Computed values

r2SCAN gives a substitutional K impurity at the Ta site in TaSi$_{2}$ (space group P6$_{2}$22) a q$_{Bader}$(K) of 0.44 e, a K site moment, m(K) of 0 μB, a defect relaxation volume of 13.9 Å3, a d$_{min}$(K-Si) of 2.67 Å and a d$_{min}$(K-Ta) of 3.27 Å.
r2SCAN predicts that a substitutional K impurity at the W site in WC (space group P$\bar{6}$m2) has a q$_{Bader}$(K) of 0.55 e, a K site moment, m(K) of 0.08 μB, a defect relaxation volume of 8.5 Å3, a d$_{min}$(K-C) of 2.40 Å and a d$_{min}$(K-W) of 2.84 Å.